DFT results

Crystal, Space group, Case, Functional, Computed band gap [eV]
Bi2MgTe4, #166, -, HISS, 1.35
Sc3Se2S, Immm, "(001) surface, 11.4 Å film", DFT-PBEsol, 0.00
Te2Y, -, "thin film exposing the (100) face, thickness of about 11 Å, with substitution of the outermost Te by S", HSEsol, 0.00
Ag2Al2Ba, #129, "(100) surface plane, t_film = 6.9 Å", WC, 0.00